Computed values

1. aqueous-phase Si–H scission of SiH2F-H by the OH⁻ ion, 3 additional explicit H₂O, etchant at 1 mol L⁻¹, associative reaction path: PBE0-D3(BJ)/SMD//B3LYP-D4 (remark: this method missed its lab check; no saddle was found, so a constrained structure stands in for it; in ωB97M-V/SMD it lies below a neighboring minimum, so is no barrier from that side) free energy of TS1 (Si–O formation with H transfer) relative to the isolated reactants at 25 °C 30.0 kJ/mol
2. gas-phase dissociative electron attachment e⁻ + Sn(CH2tBu)Cl3 → SnCl3 + CH2tBu⁻: B2GP-PLYP-D3(BJ)//ωB97X-D3(BJ) (remark: not checked against measurements) thermochemical reaction threshold ΔE(0 K) 2.87 eV
3. the intermediate in the aqueous cleavage of the Al-N bond of [Al(OH)3-NH2]⁻ (a cluster model of AlN in an alkali) by H3PO4, 3 further explicit waters, etchant at 1 mol/L, a path on which the metal first binds the new group; at this point: with the bond whole and a new group other than water on the metal: ωB97M-V/SMD//B3LYP-D4 Wiberg index of the scissile Al–N bond to the leaving group 0.34, intrinsic atomic orbital (IAO) charge on the Al center 1.47 e, q_IAO(leaving N) -0.80 e
4. beryllium [P63/mmc, hexagonal], brittle cleavage parallel to the (01-12) crystallographic plane, bulk interplanar distance at the cut d = 0.44 Å, reconstructed, in-plane cell lengths 2.26 and 10.60 Å: PBEsol on rescaled r2SCAN geometries (remark: not checked against measurements) relaxed work of separation W_sep for the lowest-energy structure found with r2SCAN (both surfaces combined) 4.65 J/m2
5. gas-phase reaction MoHCl3(NCMe)2 → MoCl2(NCMe)2 + HCl, NCMe: acetonitrile: transition-state theory on ωB97M-V//PBE0-D3(BJ) (remark: not checked against measurements; the products need a change of spin) lg(k∞/s⁻¹) at T = 200 °C -1.9, lg(k∞/s⁻¹) at T = 300 °C 0.9, lg(k∞/s⁻¹) at T = 400 °C 2.9
6. gas-phase reaction Sc(NMe2)3 → ScH(NMe2)2 + MeN=CH2: r2SCAN-D4//PBE0-D3(BJ) (remark: not checked against measurements) ΔH_298K for the reaction 199.0 kJ/mol
7. 4H-silicon carbide, Ca at the Si position, 4H, Si(k) site, q = -2: r²SCAN Ca-C bond length (3 nearest C atoms) 2.23 angstrom, longitudinal force constant Φ_L(Ca–C) for the 3 C atoms nearest to Ca 9.6 eV/Å², 4th shortest Ca–C interatomic distance 2.27 angstrom, spring constant along the line from calcium to the 4th closest carbon atom 8.4 eV/Å²
8. yttrium-doped wurtzite Al0.75Sc0.25N (2.08% of cation sites), zero stress, single Al35Sc12YN48 SQS, lowest-energy unconstrained switching path found, 48 f.u. reversed: PBEsol (remark: not checked against measurements) polarization reversal barrier 66.5 meV per formula unit
9. bare Mo(110), reaction Ru(EtCp)2 → C14H17Ru* + H* (by C-H scission; Ru(EtCp)2 = bis(ethylcyclopentadienyl)ruthenium) at a full inhibitor layer of ethanol (bound by EtOH → C2H5O* + ½ H2; 5.9 per nm²), less one molecule per cell,, 1.54 nm² cell, gas at 10 Pa: transition-state theory on optB88-vdW//r2SCAN+rVV10 (remark: not checked against measurements; assumes that the H is carried off; the reference layer relaxed to a lower form; with estimated vibrations) log10 of the net rate per site in s⁻¹ at 150 °C, for this reaction in the absence of competing ones -3.9, log10 of the net rate per site in s⁻¹ at 250 °C, for this reaction in the absence of competing ones -3.5, log10 of the net rate per site in s⁻¹ at 350 °C, for this reaction in the absence of competing ones -3.1
10. HNMe2 adsorbed on Si0.5Ge0.5(100), with OH on each dimer's Si and H on its Ge, on alternate sides of the row, coverage 0.82 per nm², intact: ωB97M-V//r2SCAN+rVV10 (remark: not checked against measurements; one random arrangement of the alloy) ΔE_ads (negative means binding) -0.75 eV
11. hydrogen-doped SnO2 (space group P42/mnm) with 3.12% of the oxygen substituted (1.7×10²¹ dopant atoms/cm³), neutral dopants in a periodic supercell, undoped r2SCAN lattice parameters, without SOC: HSE06 on r2SCAN geometries (remark: this method missed its lab check) Moss–Burstein shift from rigid-band filling of the pure host to the same electron concentration 1.856 eV, optical effective mass for the same electron doping modeled by a rigid Fermi-level shift in the undoped host 0.430 mₑ, unscreened intraband plasma energy ħω_p of the dopant-free host with the Fermi level rigidly shifted to the same electron density 2.35 eV
12. CH3CH2CH3* → CH3CHCH3* + H* on N/Ti-terminated TiN(100): harmonic transition-state theory on optB88-vdW//rev-vdW-DF2 (remark: the same calculation in rev-vdW-DF2 missed its lab check on barriers) log10 k_fwd (s⁻¹) at 200 °C -3.3, log10 k_fwd (s⁻¹) at 300 °C -0.7, log10 k_fwd (s⁻¹) at 400 °C 1.1, lg(k_rev/s⁻¹) at 300 °C, site-normalised, unit coverages 7.5, log10 of the probability of reaction per surface impingement from the gas at 300 °C -12.4
13. amorphous multicomponent oxide with In, Ga and Zn cations in a mole ratio of 1:3:6, O atom (bonded to 1 In, 1 Ga and 1 Zn; to 1 In, 1 Ga and 2 Zn without the defect; 3.54 Å from the defect) at an O vacancy (charge 0; the missing O was bonded to 4 Zn; nearest metals Zn at 1.6 Å, Zn at 1.7 Å, Zn at 1.8 Å, Zn at 1.9 Å and Zn at 2.7 Å): LAK on r2SCAN geometries (remark: such values missed their lab check; a learned potential made the glass) ¹⁷O quadrupolar coupling constant C_Q 3.16 MHz
14. pristine iridium (111) substrate, C atom (in C8H13Pt; bonded to 3 H and Pt; one of 2 alike) of the adsorbed product of the step Pt(MeCp)Me3 → Pt(MeCp)Me2* + Me*, surface coverage 0.98 nm⁻²: r2SCAN ΔSCF on r2SCAN+rVV10 geometries (remark: not checked against measurements; the product may have lower forms) C 1s core-electron binding energy shift ΔCEBE relative to C with 3 H and Pt as bonded neighbours in Pt(MeCp)Me3 vapour, after adding the work function of the surface without the adsorbate -0.72 eV, initial-state part of the C 1s shift (relative to C bonded to 3 H and Pt in gaseous Pt(MeCp)Me3, after adding the adsorbate-free surface's work function) 1.58 eV, final-state (screening) part of the C 1s shift (relative to C bonded to 3 H and Pt in gaseous Pt(MeCp)Me3, after adding the adsorbate-free surface's work function) -2.30 eV
15. β-silicon nitride, O at an interstitial site adjacent to O at an interstitial site, charge -1, spin 1/2, about C1 symmetry, nucleus: O with 2 Si at 1.64 to 1.69 Å, part of the defect, 2.24 Å from the atom with the most spin: r2SCAN on HSE06 geometries (remark: in a test radical the isotropic part was over 25% off the all-electron value) a_iso(¹⁷O) -34.0 MHz, ¹⁷O dipolar hyperfine coupling T (A∥ = a_iso + 2T) -16.1 MHz
16. diamond cubic Si [Fd-3m], C on Si's site next to interstitial C, charge -1, spin 1/2, about C2v symmetry, nucleus: Si with 4 Si at 2.34 to 2.35 Å, 4.43 Å from the atom with the most spin, mean of 4 alike: DD-PBE0 on HSE06 geometries atomic spin population (Voronoi partitioning) 0.014 electrons
17. A15 PtNb3 [Pm-3n, cubic], structure optimized with r2SCAN: LAK + Boltzmann transport with a constant relaxation time (remark: the same calculation in r2SCAN missed its lab check on Hall coefficients for a constant mean free path; the lattice has imaginary phonons at 295 K in one or more functionals; the mean Hall coefficient's sign depends on the scattering that is assumed) normal Hall coefficient at 295 K (low field, negative for n-type conduction) 2.90 ×10⁻¹⁰ m³/C
18. cobalt disilicide [Fm-3m, cubic], carbon atoms randomly occupying silicon lattice sites, Si-site fraction 9%, overall site fraction 5.8/100, no phonons, direction-averaged: r2SCAN + Kubo-Greenwood on PBEsol geometries (remark: not checked against measurements; many defects may have changed form on relaxing; not fully relaxed) ρ_res 194 micro-ohm cm, residual electrical resistivity normalized by defect concentration 33 μΩ cm per % of sites
19. m-hafnia, Se at the O position, O site, CN = 3 (Hf), d_avg = 2.08 Å, M = 0 μB (q = +2), 1 μB (q = +1): HSE06 (remark: it has rearranged away from the named sites; one charge is never the lowest (negative U); the host also self-traps holes; such barriers missed their lab check, and real ones can be far lower) hole capture barrier E_b (classical, CCD, initial charge state q = +1) 0.09 eV, Marcus barrier height for hole trapping at the defect with charge +1 0.04 eV
20. aqueous cleavage of the Si-F bond of Si(OSiH3)3-F (a cluster model of fluorinated SiO2) by HO2⁻ (keeping its O-O bond), 3 additional explicit H₂O, etchant at 1 mol L⁻¹, associative reaction path: r2SCAN-D4/SMD//B3LYP-D4 (remark: this method missed its lab check) G(reactant complex) − G(separated reactants) at 25 °C 20.6 kJ/mol, free energy of the adduct intermediate relative to the isolated reactants at 25 °C -16.8 kJ/mol, free energy of the second transition state (Si–F bond breaking) relative to the isolated reactants at 25 °C 14.0 kJ/mol, ΔG_PC relative to isolated reactants (T = 25 °C) -5.5 kJ/mol
21. OH⁺ + GeH3 + 2e⁻ fragmentation channel of gas-phase GeH3(OH) under electron impact: CCSD(T)//ωB97X-D3(BJ) (remark: not checked against measurements) thermochemical reaction threshold ΔE(0 K) 17.20 eV
22. c-boron nitride, Zr at the B position, best-case growth conditions for incorporation, μ_Zr = -1.92 eV and μ_B = -0.64 eV with the elemental standard states as zero: r2SCAN with HSE06 band edges (remark: not converged with the cell's size; not checked against measurements) formation energy in the +1 charge state with the Fermi level at the valence band maximum 6.99 eV, formation energy in the 0 charge state with the Fermi level at the valence band maximum 11.86 eV, formation energy in the -1 charge state with the Fermi level at the valence band maximum 18.06 eV, defect formation energy with E_F halfway between the VBM and CBM 9.88 eV
23. Hf0.5Zr0.5O2, polar orthorhombic phase (Pca21), (001) thin film, in-plane biaxial strain -1%, one Hf16Zr16O64 quasirandom supercell, homogeneous ferroelectric switching along the polar/spacer layer-exchange path: r²SCAN (remark: not checked against measurements) polarization reversal barrier 64.3 meV per formula unit, P_s along c (ΔP/2) 55.5 μC/cm2
24. wurtzite Al0.67Sc0.33N carrying Be on the cation sublattice at 4.17% site occupancy and O on the anion sublattice at 4.17% site occupancy, 0 GPa, Al30Sc16Be2N46O2 quasirandom supercell, single configuration: r2SCAN+rVV10 average Born effective charge of Al perpendicular to the c axis 2.63 e, mean transverse (Born) effective charge Z*_T of Al for displacement and polarization along c 2.76 e, average Born effective charge of Sc perpendicular to the c axis 3.00 e, mean transverse (Born) effective charge Z*_T of Sc for displacement and polarization along c 3.28 e, average Born effective charge of Be perpendicular to the c axis 1.72 e, mean transverse (Born) effective charge Z*_T of Be for displacement and polarization along c 1.93 e
25. magnesium oxide [Fm-3m, cubic], struck Mg lattice atom, PKA bonded to 6 O, 184-atom supercell, T = 0 K, recoil about 3° off [211] and 37° from the direction to a bonded neighbor, impact parameter 1.1 Å with the O atom 3.5 Å ahead, single trajectory at a PKA energy of 56.3 eV: r2SCAN molecular dynamics PKA displacement at t = 385.67 fs 2.92 angstrom
26. Li-Ag-In compound Li2AgIn [F-43m, cubic], grain-boundary-free, perfectly rough surfaces (p = 0), orientationally averaged: r2SCAN + SOC + a Boltzmann size-effect model (remark: not checked against measurements; its bulk resistivity comes from a calculation that missed its lab check) electrical resistivity at T = 295 K for a square cross-section interconnect line with 5 nm width 27.0 micro-ohm cm, electrical resistivity at T = 295 K for a square cross-section interconnect line with 10 nm width 17.4 micro-ohm cm, electrical resistivity at T = 295 K for a square cross-section interconnect line with 20 nm width 12.5 micro-ohm cm, electrical resistivity at T = 295 K for a square cross-section interconnect line with 50 nm width 9.69 micro-ohm cm
27. ferroelectric lithium niobate, Ru at the Li position: r²SCAN (remark: the spin is unsure) μ_Ru in the PAW sphere at defect charge state q = +2 0.85 Bohr magnetons
28. the reaction Ru(acac)2(CO)2(g) → Ru(s) + 3 C2H2(g) + 6 CO(g) + 4 H2(g), acac: acetylacetonate: RPBE//rev-vdW-DF2 (remark: this method missed its lab check, putting depositions too far uphill) electronic energy change of the reaction, ΔE 13.46 eV, Gibbs free energy of reaction at 200 °C and 1 bar partial pressure of each gas 3.44 eV, Gibbs free energy of reaction at 300 °C and 1 bar partial pressure of each gas 1.68 eV, Gibbs free energy of reaction at 400 °C and 1 bar partial pressure of each gas -0.09 eV
29. CHNH2* → CNH2* + H* on Al/Co-terminated CoAl(110): r2SCAN+rVV10//rev-vdW-DF2 (remark: not checked against measurements; the slab's lower magnetic state isn't used) surface reaction energy ΔE, each adsorbate in its own cell -1.02 eV
30. amorphous multicomponent oxide with In, Ga and Zn cations in a mole ratio of 10:1:1, O atom (bonded to 4 In; 3.79 Å from the defect) at an O vacancy holding two H (charge 0; as two H on metals; the missing O was bonded to 3 In; nearest metals In at 1.7 Å, In at 2.3 Å, In at 2.3 Å, In at 3.1 Å and In at 3.6 Å): LAK on r2SCAN geometries (remark: such values missed their lab check; a learned potential made the glass) ¹⁷O quadrupolar coupling constant C_Q 1.86 MHz
31. gas-phase reaction CoCp(CO) + cyclo[NHSiH2NHSiH2] → CoH(cyclo[NSiH2NHSiH2])Cp(CO), second reactant: a molecular model of a silazane ring of two Si; surface modeled: silicon nitride: r2SCAN-D4//ωB97X-D3(BJ) (remark: not checked against measurements; a structure keeps a stray imaginary mode) Δ‡H at 298 K (triplet PES, referenced to separated reactants) 90.9 kJ/mol
32. gas-phase dissociative electron attachment e⁻ + RhCp(CO)(NCMe) → Rh(CO)(NCMe) + Cp⁻, NCMe: acetonitrile: B2GP-PLYP-D3(BJ)//ωB97X-D3(BJ) (remark: not checked against measurements) thermochemical reaction threshold ΔE(0 K) 1.37 eV